Crystal	Symmetry	Case	Functional	Result
NiIrGe	P4/nmm	-	PBE	density of states within about 0.2 eV of the Fermi level 0.885 states/eV per atom
monoclinic GeO3Sn	C2/m	+0.75% equibiaxial strain in (001)	r2SCAN+D3(BJ)	volume 13.7 Å³/atom
orthorhombic GeSi3Sn2	Imm2	+3% strain along the [010] axis, no transverse cell relaxation	GFN1-xTB (tight binding)	energy relative to the unstrained cell 7.911 meV/atom; uniaxial stress, positive in tension 3.161 GPa
orthorhombic intermetallic Mn2FeCo	Pmmm	+0.5% equibiaxial strain in (001)	PBE	magnetic moment 1.64 μB/atom